DFT results

Task: estimate the r2SCAN result for a (100)-oriented surface of Ca2SnS4 (Pbam, #55) (d_slab = 10.6 Å).
Answer: VBM depth below vacuum 5.60 eV

Task: estimate the GAM result for a (100)-oriented surface of CaAl2Te4 (P4/nbm, #125) (d_slab = 8.0 Å).
Answer: VBM depth below vacuum 5.58 eV

Task: estimate the HSE06 result for a (110)-oriented surface of ordered Ba0.5Sr0.5Te (P4/mmm, #123) (d_slab = 13.6 Å).
Answer: VBM depth below vacuum 4.82 eV

Task: estimate the PBEsol result for a (001)-oriented surface of scheelite-type SrCrO4 (d_slab = 9.2 Å).
Answer: VBM depth below vacuum 7.04 eV

Task: estimate the HSE06 result for Se substituting for O in a sheet of Ge2O3 (1 in 18) (remark: doubtful).
Answer: VBM depth below vacuum 6.33 eV

Task: estimate the r2SCAN result for a 2D slab of Sn2InSbTe5 (P2_1, #4) (N = 2 layers).
Answer: VBM depth below vacuum 4.59 eV

Q: What does rMS-RPBEl give for a (10-11)-oriented surface of SrMg2P2O8 (P-3, #147) (d_slab = 7.8 Å)?
A: The VBM depth below vacuum is 6.21 eV.

Task: estimate the r2SCAN result for a (11-20)-oriented surface of Na2Li2SrP2 (R-3m, #166) (d_slab = 8.8 Å).
Answer: VBM depth below vacuum 3.58 eV

Q: What does HSE03 give for a (100)-oriented surface of Ba2ThAg2Se5 (C2/m, #12) (d_slab = 12.7 Å)?
A: The VBM depth below vacuum is 4.84 eV.

Q: What does r2SCAN give for a 2D slab of GeAs2Te4 (R-3m, #166) (N = 2 layers)?
A: The VBM depth below vacuum is 4.79 eV.

Task: estimate the HSE06 result for a (11-20)-oriented surface of CsAcSSe (R3m, #160) (d_slab = 8.9 Å).
Answer: VBM depth below vacuum 4.64 eV

Q: What does r2SCAN give for the (100) surface of In6P5As (C2) (18.8 Å film)?
A: The VBM depth below vacuum is 5.33 eV.